With EAM (force field), we obtain for Mo15Co in Pm-3m (+1.5% uniaxial strain along [111]) a total energy per atom referenced to zero strain of 2.950 meV per atom and a uniaxial stress (tension positive) of 4.013 GPa.